Task: estimate the r2SCAN result for BaCaCu2Ag2 in P-3m1.
Answer: formation energy -0.1 eV per atom

Task: estimate the PET-MAD-S 1.6 (machine-learned potential) result for Ge5SiN8 in R-3m.
Answer: formation energy -0.3 eV per atom

Task: estimate the LDA result for MgHgO$_{2}$ in P6$_{3}$/mmc, No. 194 (remark: doubtful: it includes the strain energy of another functional's geometry).
Answer: formation energy -1.8 eV per atom

Task: estimate the PBEsol result for Hf$_{2}$Zr$_{8}$CuAu in I4/mmm, No. 139.
Answer: formation energy -0.1 eV per atom

Task: estimate the r2SCAN result for GaIn$_{3}$As$_{3}$Sb in P3m1, No. 156.
Answer: formation energy -0.3 eV per atom

Task: estimate the revTPSS result for Ba$_{6}$ZrSe$_{6}$S$_{2}$ in I4/mmm, No. 139 (remark: doubtful: it includes the strain energy of another functional's geometry).
Answer: formation energy -2.0 eV per atom

Task: estimate the LDA result for aluminum niobate in Pnc2, No. 30 (remark: doubtful: it includes the strain energy of another functional's geometry).
Answer: formation energy -3.2 eV per atom

Q: What does LDA give for NaRhSe2 in P-3m1 (remark: doubtful: it includes the strain energy of another functional's geometry)?
A: The formation energy is -0.7 eV per atom.

Task: estimate the MACE-MPA-0 (machine-learned potential) result for TiRuIrPt in Pmmm, No. 47.
Answer: formation energy -0.6 eV per atom

Task: estimate the PBEsol result for InB$_{3}$Sb$_{2}$As$_{2}$ in Cm, No. 8.
Answer: formation energy 0.4 eV per atom

Q: What does PBEsol give for CdIn$_{2}$GeAs$_{4}$ in I$\bar{4}$2m, No. 121?
A: The formation energy is -0.1 eV per atom.

Task: estimate the PBEsol result for potassium cyanide in Cc, No. 9.
Answer: formation energy -0.2 eV per atom
In experiments on KCN (Fm-3m), the formation enthalpy is -113 kJ/mol (298 K).

Task: estimate the optB86b-vdW result for In$_{5}$NAs$_{4}$ in Imm2, No. 44 (remark: doubtful: it includes the strain energy of another functional's geometry).
Answer: formation energy -0.1 eV per atom

Task: estimate the PBEsol result for Rb$_{2}$PdH$_{6}$ in Fm$\bar{3}$m, No. 225.
Answer: formation energy -0.3 eV per atom

Task: estimate the PBEsol+D3(BJ) result for Be$_{3}$CdSe$_{2}$Te$_{2}$ in Fmm2, No. 42 (remark: doubtful: it includes the strain energy of another functional's geometry).
Answer: formation energy -0.4 eV per atom

Task: estimate the PBEsol result for LiPtAl$_{2}$ in Fm$\bar{3}$m, No. 225.
Answer: formation energy -0.8 eV per atom

Q: What does MACE-MPA-0 (machine-learned potential) give for B$_{4}$PAs$_{2}$Sb in R3m, No. 160?
A: The formation energy is 0.1 eV per atom.

Task: estimate the mBEEF result for Ca3InPd4 in Im-3m.
Answer: formation energy -0.7 eV per atom

Q: What does r2SCAN give for TiCd$_{2}$Sn in P4/mmm, No. 123?
A: The formation energy is -0.1 eV per atom.

Q: What does HSE06+D3(BJ) give for SbAs$_{3}$S$_{2}$Se$_{4}$ in Cm, No. 8?
A: The formation energy is -0.2 eV per atom.

Q: What does r2SCAN give for Cu2InFeSe4 in I-42m?
A: The formation energy is -0.4 eV per atom.

Task: estimate the vdW-DF3-opt2 result for BaGeSi in P-6m2.
Answer: formation energy -0.4 eV per atom

Task: estimate the PBEsol result for W$_{6}$PbGe$_{2}$P$_{3}$ in Cmm2, No. 35.
Answer: formation energy 0.0 eV per atom

Task: estimate the MACE-MPA-0 (machine-learned potential) result for CaLaIrCu in Amm2, No. 38.
Answer: formation energy -0.4 eV per atom

Task: estimate the TPSS result for Co2Zn2Ge in P-3m1 (remark: doubtful: it includes the strain energy of another functional's geometry).
Answer: formation energy -0.1 eV per atom

Q: What does r2SCAN+SOC give for La2Ag2SiGa in P3m1 (remark: doubtful: it includes the strain energy of another functional's geometry)?
A: The formation energy is -0.6 eV per atom.

Task: estimate the MACE-MPA-0 (machine-learned potential) result for MoPd$_{3}$ in I4/mmm, No. 139.
Answer: formation energy -0.1 eV per atom

Task: estimate the HSE06 result for HfZrRh$_{2}$As$_{2}$ in R3m, No. 160 (remark: doubtful: it includes the strain energy of another functional's geometry).
Answer: formation energy -1.3 eV per atom

Q: What does BEEF-vdW give for Ge4S3SeTe4 in P3m1?
A: The formation energy is 0.0 eV per atom.

Q: What does r2SCAN+D3(BJ) give for Mg$_{4}$Cu$_{3}$In in P4/mmm, No. 123?
A: The formation energy is -0.1 eV per atom.

Task: estimate the r2SCAN result for Cd$_{4}$ZnSe$_{2}$Te$_{3}$ in R3m, No. 160.
Answer: formation energy -0.6 eV per atom

Q: What does PBEsol give for PbMgSSe in C2/m, No. 12?
A: The formation energy is -0.9 eV per atom.